r2SCAN+rVV10 predicts that LaTb2Se4 (Cmcm) has a shear modulus of 32 GPa and a tensile modulus of 84 GPa.

Meep, on r2SCAN+rVV10 gives CsHf2Te6 (Immm) an extinction ratio of the wire grid at 365 nm of 26.5 dB and a pass-axis transmittance of the wire grid at 365 nm of 66 %.

r²SCAN gives HfCu4Ag (F-43m) a cell volume per atom of 13.7 Å³ per atom.

r²SCAN gives LaAgSe2 (P21/c) a cell volume per atom of 25.4 Å³ per atom.

r2SCAN+rVV10 gives Pr2CuBi4 (P-4m2) a volumetric mass density of 9.71 g/cm³, a decomposition energy ΔEd (compound minus competing phases) of 3 meV atom⁻¹ and a Fermi-level density of states of 0.40 per eV per atom.

r²SCAN predicts that Hf5N2 (R-3m) has a calculated VBM–CBM gap of 0.00 eV.

Boltzmann equation in r2SCAN+U gives Sr12Mn6O23 (P-1) a r2SCAN+U BTE mode-averaged phonon linewidth normalized by frequency at 300 K of 2.01 %.

r²SCAN gives a (001)-oriented NbCoB2 surface (Pnma) an electron work function of 4.60 eV.